Calculated properties

Calculations on 1L-PtSe2/1L-TiNBr with r²SCAN+rVV10 yield an interlayer binding energy of 11.98 meV/Å^2, an interlayer distance of 3.484 angstrom and an interfacial dipole of 0.062 eV.
With r²SCAN+rVV10, we obtain for Bi2Te2S on PdS2 an interlayer binding energy of 15.24 meV/Å^2, an interlayer distance of 3.315 angstrom and an interfacial dipole of -0.029 eV.
With r²SCAN+rVV10, we obtain for 1L-HfSe2/1L-ZrS2 an interlayer binding energy of 13.71 meV/Å^2, an interlayer distance of 3.338 angstrom and an interfacial dipole of -0.037 eV.
With r²SCAN+rVV10, we obtain for Mo0.25W0.75S2 on MoSeS an interlayer binding energy of 17.68 meV/Å^2, an interlayer distance of 3.399 angstrom and an interfacial dipole of -0.029 eV.
With r²SCAN+rVV10, we obtain for 1L-SnS2/1L-phosphorene (remark: unreliable, as it has next to no gap) an interlayer binding energy of 15.62 meV/Å^2, an interlayer distance of 3.402 angstrom and an interfacial dipole of 0.113 eV.
With r²SCAN+rVV10, we obtain for BiI3 on BiClTe an interlayer binding energy of 9.68 meV/Å^2, an interlayer distance of 3.764 angstrom and an interfacial dipole of -0.021 eV.
Calculations on 1L-BiOBr/1L-MoTe2 with r²SCAN+rVV10 yield an interlayer binding energy of 13.65 meV/Å^2, an interlayer distance of 3.703 angstrom and an interfacial dipole of -0.02 eV.
With r²SCAN+rVV10, we obtain for 1L-MoTeS/1L-WSeTe (remark: unreliable, as it has next to no gap) an interlayer binding energy of 18.46 meV/Å^2, an interlayer distance of 3.60 angstrom and an interfacial dipole of 0.364 eV.